Computed values

compound; case; method; remark; ⟨d⟩ of the stretching bonds [angstrom]
SiO₂(101) (α-cristobalite, 4.9 single silanols/nm²); band of the O-H stretch of OH bonded to Mg and Si (one mode per cell) at the reacting site after the step Mg-O-H* + HfCl4 → Mg-O-HfCl3* + HCl (earlier: MgCp2 binds at O-H and loses Cp as CpH, then H2O replaces the grafted group's Cp with OH, releasing CpH), lateral cell size 1.6 nm²; rev-vdW-DF2; the product may have lower forms; 0.978